Relaxed structures from a DFT study of Ag on Si's site in SiC (P63mc); 4H polytype, hexagonal (h) Si site

They can include metastable forms, forms that only their symmetry keeps from distorting, and reference structures, such as a clean host or a free molecule. Many lattices were held, and may come from another functional.

A supercell with the defect (1 Ag, 36 C and 35 Si atoms, charge -1, net moment 2 μB), relaxed in r2SCAN:
72
Lattice="9.228 0 0 4.614 7.9917 0 0 0 10.0714" pbc="T T T"
Si 3.073 0 0.006
Si 6.154 0 0.006
Si 4.614 2.669 0.004
Si 3.082 5.323 0.004
Si 6.146 5.323 0.004
Si 9.228 5.323 0.006
C 1.733 2.775 1.793
C 7.494 2.775 1.793
C 4.613 7.764 1.793
C 4.614 2.659 1.891
C 6.154 5.327 1.891
C 9.228 5.327 1.892
C 12.301 5.328 1.891
C 7.69 7.989 1.892
C 10.765 7.99 1.892
Si 3.08 1.778 2.521
Si 6.148 1.778 2.521
Ag 9.228 1.774 2.537
Si 4.614 4.438 2.515
Si 7.685 4.44 2.521
Si 10.77 4.439 2.521
Si 6.15 7.097 2.521
Si 9.228 7.102 2.521
Si 12.304 7.097 2.521
C 3.072 1.776 4.416
C 6.155 1.776 4.416
C 4.614 4.438 4.411
C 7.69 4.434 4.416
C 10.766 4.434 4.416
C 6.148 7.104 4.416
C 9.228 7.102 4.416
C 12.307 7.104 4.416
C 9.228 1.774 4.669
Si 3.071 0.001 5.034
Si 6.156 0.001 5.034
Si 4.614 2.659 5.029
Si 6.154 5.328 5.029
Si 9.228 5.321 5.034
Si 12.301 5.327 5.029
Si 9.228 0.009 5.07
Si 7.699 2.657 5.07
Si 10.756 2.657 5.07
C 4.614 2.661 6.913
C 6.153 5.327 6.913
C 9.228 5.326 6.924
C 12.302 5.327 6.913
C 7.69 7.99 6.924
C 10.765 7.99 6.924
C 1.559 2.675 6.959
C 7.668 2.675 6.96
C 4.614 7.965 6.959
Si 1.537 0.887 7.561
Si 4.614 0.889 7.554
Si 7.69 0.887 7.561
Si 9.228 3.549 7.561
Si 3.089 3.558 7.555
Si 6.139 3.558 7.555
Si 4.614 6.199 7.555
Si 7.688 6.213 7.554
Si 10.768 6.213 7.554
C 1.541 0.884 9.449
C 4.614 0.888 9.45
C 7.687 0.885 9.449
C 3.096 3.562 9.425
C 6.131 3.562 9.425
C 9.228 3.554 9.449
C 4.614 6.191 9.425
C 7.688 6.213 9.45
C 10.767 6.213 9.45
Si 1.553 2.671 10.052
Si 7.674 2.671 10.052
Si 4.613 7.972 10.052

A supercell with the defect (1 Ag, 128 C and 127 Si atoms, charge -1, net moment 2 μB), relaxed in r2SCAN:
256
Lattice="12.304 0 0 6.152 10.6556 0 0 0 20.1428" pbc="T T T"
Si 3.069 0.004 0.003
Si 6.15 0.003 0.002
Si 9.231 0.004 0.002
Si 12.303 5.324 0
Si 7.686 7.993 0
Si 10.763 7.992 0.003
Si 13.842 7.992 0.002
C 1.728 2.781 1.778
C 10.576 2.78 1.774
C 6.152 10.432 1.796
C 3.074 0.001 1.89
C 6.151 0 1.889
C 9.227 0 1.889
C 4.632 2.667 1.884
C 7.671 2.667 1.883
C 3.088 5.347 1.884
C 6.152 5.33 1.885
C 9.217 5.347 1.885
C 12.303 5.331 1.886
C 4.606 7.977 1.886
C 7.699 7.977 1.887
C 10.765 7.993 1.889
C 13.841 7.994 1.889
Si 3.083 1.782 2.52
Si 6.153 1.777 2.519
Si 9.224 1.783 2.516
Si 4.616 4.443 2.516
Si 7.692 4.443 2.515
Si 10.754 4.448 2.511
Si 13.851 4.451 2.517
Si 6.154 7.105 2.517
Si 9.226 7.104 2.518
Si 12.304 7.103 2.519
Si 15.38 7.106 2.52
Si 7.694 9.754 2.526
Si 10.764 9.77 2.52
Si 13.844 9.77 2.52
Si 16.912 9.757 2.527
Ag 12.3 1.791 2.552
C 3.076 1.779 4.416
C 6.155 1.777 4.415
C 9.235 1.779 4.415
C 4.617 4.44 4.413
C 7.692 4.44 4.412
C 10.768 4.431 4.413
C 13.845 4.433 4.415
C 6.154 7.103 4.414
C 9.23 7.101 4.415
C 12.306 7.102 4.414
C 15.382 7.102 4.416
C 7.689 9.764 4.421
C 10.767 9.768 4.415
C 13.845 9.768 4.415
C 16.924 9.766 4.421
C 12.311 1.76 4.68
Si 3.07 0.003 5.035
Si 6.153 0 5.035
Si 9.236 0.003 5.034
Si 4.611 2.663 5.036
Si 7.697 2.662 5.035
Si 3.073 5.322 5.036
Si 6.154 5.326 5.035
Si 9.234 5.321 5.035
Si 12.305 5.316 5.031
Si 4.616 7.992 5.039
Si 7.691 7.992 5.038
Si 10.766 7.99 5.034
Si 13.843 7.99 5.035
Si 0.003 0.005 5.082
Si 10.782 2.651 5.071
Si 13.832 2.651 5.074
C 4.616 2.664 6.929
C 7.69 2.664 6.928
C 3.079 5.325 6.929
C 6.153 5.325 6.926
C 9.227 5.325 6.928
C 12.305 5.324 6.926
C 4.615 7.986 6.931
C 7.69 7.986 6.931
C 10.766 7.989 6.925
C 13.843 7.989 6.926
C 9.227 10.654 6.928
C 12.304 10.654 6.926
C 15.382 10.654 6.928
C 1.561 2.674 6.968
C 10.746 2.673 6.967
C 6.153 10.622 6.974
Si 1.534 0.885 7.565
Si 4.612 0.887 7.554
Si 7.691 0.886 7.553
Si 10.769 0.885 7.565
Si 6.152 3.548 7.554
Si 12.304 3.546 7.564
Si 3.083 3.553 7.573
Si 9.222 3.552 7.572
Si 4.613 6.212 7.555
Si 7.691 6.212 7.554
Si 10.766 6.211 7.553
Si 13.841 6.211 7.553
Si 6.152 8.866 7.577
Si 9.226 8.877 7.554
Si 12.303 8.877 7.552
Si 15.381 8.877 7.554
C 10.764 6.212 9.45
C 13.841 6.212 9.45
C 12.302 8.876 9.448
C 1.538 0.884 9.461
C 4.612 0.886 9.45
C 7.688 0.885 9.45
C 10.763 0.884 9.461
C 6.15 3.549 9.451
C 3.082 3.553 9.465
C 9.219 3.553 9.464
C 12.302 3.55 9.46
C 4.612 6.212 9.451
C 7.689 6.212 9.451
C 6.15 8.866 9.467
C 9.225 8.876 9.451
C 15.379 8.876 9.451
Si 1.539 2.663 10.075
Si 4.616 2.662 10.076
Si 7.687 2.662 10.075
Si 10.763 2.663 10.075
Si 3.077 5.327 10.076
Si 6.151 5.325 10.071
Si 9.226 5.327 10.075
Si 12.303 5.326 10.073
Si 4.613 7.986 10.077
Si 7.69 7.986 10.077
Si 10.765 7.989 10.07
Si 13.841 7.989 10.07
Si 6.151 10.65 10.075
Si 9.227 10.653 10.073
Si 12.303 10.654 10.07
Si 15.379 10.653 10.073
C 1.539 2.664 11.962
C 4.616 2.662 11.962
C 7.688 2.662 11.962
C 10.765 2.664 11.962
C 3.076 5.329 11.962
C 6.152 5.327 11.959
C 9.228 5.329 11.962
C 12.304 5.329 11.96
C 4.612 7.99 11.963
C 7.692 7.99 11.963
C 10.767 7.992 11.958
C 13.841 7.991 11.958
C 6.152 10.654 11.963
C 9.229 10.654 11.961
C 12.304 10.654 11.958
C 15.378 10.654 11.961
Si 3.077 1.776 12.59
Si 6.153 1.774 12.589
Si 9.229 1.776 12.59
Si 12.305 1.776 12.59
Si 4.615 4.44 12.589
Si 7.691 4.44 12.589
Si 10.767 4.441 12.59
Si 13.842 4.441 12.59
Si 6.153 7.104 12.59
Si 9.231 7.105 12.59
Si 12.305 7.105 12.589
Si 15.379 7.105 12.59
Si 7.691 9.768 12.59
Si 10.767 9.768 12.59
Si 13.842 9.767 12.59
Si 16.918 9.768 12.59
C 3.078 1.778 14.481
C 6.154 1.775 14.478
C 9.229 1.778 14.48
C 12.306 1.779 14.48
C 4.616 4.442 14.48
C 7.692 4.442 14.48
C 10.768 4.443 14.48
C 13.844 4.443 14.481
C 6.154 7.106 14.481
C 9.232 7.108 14.479
C 12.306 7.108 14.482
C 15.38 7.108 14.48
C 7.693 9.77 14.481
C 10.769 9.77 14.482
C 13.843 9.77 14.482
C 16.919 9.77 14.481
Si 0.001 0.002 15.105
Si 3.078 0.002 15.106
Si 6.153 0.001 15.108
Si 9.228 0.002 15.106
Si 1.539 2.666 15.104
Si 4.617 2.664 15.102
Si 7.689 2.664 15.101
Si 10.767 2.666 15.104
Si 6.153 5.33 15.105
Si 9.23 5.332 15.102
Si 12.305 5.331 15.105
Si 15.38 5.332 15.102
Si 7.693 7.993 15.103
Si 10.767 7.994 15.108
Si 13.842 7.994 15.108
Si 16.917 7.993 15.103
C 0 0.001 16.987
C 3.077 0.001 16.99
C 6.152 0.001 16.994
C 9.226 0.001 16.989
C 1.54 2.667 16.985
C 4.618 2.663 16.982
C 7.685 2.663 16.982
C 10.764 2.667 16.985
C 6.152 5.33 16.989
C 9.228 5.335 16.982
C 12.304 5.333 16.988
C 15.38 5.335 16.982
C 7.693 7.993 16.985
C 10.766 7.994 16.994
C 13.842 7.994 16.994
C 16.915 7.993 16.985
Si 1.538 0.89 17.621
Si 4.612 0.89 17.625
Si 7.689 0.89 17.625
Si 10.763 0.889 17.62
Si 3.084 3.558 17.607
Si 6.151 3.553 17.621
Si 9.218 3.559 17.607
Si 12.303 3.556 17.618
Si 4.613 6.218 17.622
Si 7.689 6.218 17.622
Si 10.765 6.217 17.624
Si 13.841 6.217 17.624
Si 6.151 8.874 17.612
Si 9.226 8.881 17.626
Si 12.303 8.881 17.628
Si 15.38 8.881 17.625
C 1.537 0.89 19.507
C 4.611 0.889 19.517
C 7.688 0.889 19.517
C 10.761 0.889 19.505
C 3.092 3.563 19.479
C 6.149 3.553 19.511
C 9.206 3.564 19.476
C 12.301 3.557 19.501
C 4.613 6.217 19.512
C 7.687 6.218 19.513
C 10.763 6.216 19.516
C 13.84 6.216 19.516
C 6.15 8.865 19.489
C 9.225 8.881 19.518
C 12.301 8.88 19.52
C 15.378 8.881 19.518
Si 1.548 2.677 20.113
Si 4.611 2.669 20.137
Si 7.69 2.67 20.137
Si 10.75 2.677 20.113
Si 3.078 5.327 20.138
Si 6.151 5.329 20.139
Si 9.223 5.327 20.139
Si 4.616 7.993 20.14
Si 6.149 10.651 20.119

A supercell with the defect (1 Ag, 36 C and 35 Si atoms, charge -1, net moment 2 μB), relaxed in HSE06 with r2SCAN's correction to the forces for the k-mesh:
72
Lattice="9.2062 0 0 4.6031 7.9728 0 0 0 10.0483" pbc="T T T"
Si 3.062 0 0.004
Si 4.6 2.662 0.003
Si 3.071 5.31 0.003
Si 6.128 5.31 0.002
Si 9.203 5.309 0.004
Si 10.739 7.972 0.003
C 1.725 2.767 1.785
C 7.48 2.763 1.781
C 4.599 7.754 1.783
C 4.604 2.654 1.886
C 6.14 5.316 1.886
C 9.206 5.315 1.887
C 12.273 5.317 1.886
C 7.672 7.972 1.887
C 10.737 7.97 1.886
Si 3.075 1.776 2.516
Si 6.136 1.773 2.515
Ag 9.209 1.775 2.541
Si 4.605 4.43 2.51
Si 7.671 4.432 2.515
Si 10.747 4.432 2.516
Si 6.14 7.084 2.516
Si 9.207 7.088 2.515
Si 12.274 7.085 2.517
C 3.072 1.78 4.405
C 6.149 1.78 4.404
C 4.61 4.435 4.4
C 7.679 4.429 4.404
C 10.748 4.43 4.405
C 6.139 7.095 4.405
C 9.212 7.092 4.404
C 12.286 7.095 4.405
C 9.216 1.777 4.663
Si 3.067 0.006 5.021
Si 6.145 0.006 5.021
Si 4.607 2.658 5.016
Si 6.143 5.319 5.016
Si 9.21 5.312 5.021
Si 12.276 5.32 5.017
Si 9.21 0.016 5.06
Si 7.687 2.654 5.059
Si 10.734 2.655 5.061
C 3.07 0 6.907
C 6.137 -0.001 6.906
C 1.559 2.671 6.945
C 4.604 2.656 6.896
C 7.65 2.671 6.943
C 3.069 5.316 6.896
C 6.14 5.316 6.896
C 9.207 5.315 6.906
C 4.604 7.946 6.945
Si 1.532 0.885 7.541
Si 4.601 0.886 7.535
Si 7.67 0.884 7.54
Si 3.082 3.55 7.538
Si 6.122 3.549 7.536
Si 9.205 3.54 7.541
Si 4.601 6.183 7.537
Si 7.668 6.197 7.535
Si 10.741 6.197 7.535
C 1.531 0.88 9.424
C 4.596 0.882 9.427
C 7.66 0.879 9.422
C 9.2 3.542 9.424
C 3.083 3.551 9.403
C 6.11 3.551 9.401
C 4.597 6.174 9.404
C 7.664 6.195 9.427
C 10.735 6.195 9.427
Si 1.546 2.665 10.024
Si 7.653 2.664 10.02
Si 4.598 7.955 10.02

A supercell with the defect (1 Ag, 36 C and 35 Si atoms, charge -1, net moment 2 μB), relaxed in PBEsol with r2SCAN's correction to the forces for the k-mesh:
72
Lattice="9.2371 0 0 4.6185 7.9995 0 0 0 10.0796" pbc="T T T"
Si 6.159 0 0.007
Si 4.614 2.669 0.007
Si 3.08 5.327 0.005
Si 6.149 5.328 0.007
Si 9.233 5.329 0.007
Si 7.693 7.998 0.006
C 1.722 2.771 1.809
C 7.513 2.785 1.812
C 4.629 7.775 1.806
C 6.161 0.001 1.894
C 4.616 2.661 1.894
C 6.163 5.334 1.893
C 9.237 5.336 1.893
C 12.311 5.331 1.892
C 7.701 7.996 1.893
Si 3.083 1.778 2.523
Si 6.161 1.787 2.522
Ag 9.228 1.765 2.514
Si 4.622 4.447 2.514
Si 7.696 4.45 2.524
Si 10.78 4.447 2.522
Si 6.159 7.108 2.52
Si 9.244 7.115 2.521
Si 12.327 7.107 2.519
C 3.083 1.786 4.418
C 6.166 1.788 4.418
C 10.783 4.45 4.417
C 4.625 4.451 4.413
C 7.703 4.452 4.418
C 6.163 7.118 4.417
C 9.245 7.119 4.418
C 12.326 7.118 4.416
C 9.24 1.789 4.643
Si 3.079 0.006 5.037
Si 6.167 0.007 5.036
Si 4.621 2.669 5.032
Si 6.162 5.34 5.032
Si 9.24 5.334 5.037
Si 12.317 5.339 5.031
Si 0.004 0.006 5.06
Si 7.7 2.675 5.064
Si 10.778 2.672 5.063
C 3.081 -0.001 6.929
C 6.16 0.001 6.929
C 4.618 2.665 6.918
C 6.16 5.334 6.917
C 9.238 5.334 6.929
C 12.314 5.333 6.916
C 1.556 2.676 6.957
C 7.68 2.677 6.959
C 4.619 7.98 6.955
Si 1.537 0.885 7.565
Si 4.617 0.888 7.561
Si 7.697 0.887 7.567
Si 3.088 3.56 7.56
Si 6.142 3.561 7.561
Si 9.234 3.553 7.566
Si 4.616 6.203 7.558
Si 7.693 6.218 7.561
Si 10.777 6.219 7.56
C 3.088 3.559 9.435
C 6.132 3.56 9.436
C 4.611 6.191 9.428
C 1.535 0.879 9.455
C 4.613 0.884 9.457
C 7.691 0.882 9.458
C 9.23 3.553 9.456
C 7.689 6.215 9.457
C 10.771 6.216 9.456
Si 1.547 2.668 10.064
Si 7.681 2.674 10.07
Si 4.617 7.975 10.069
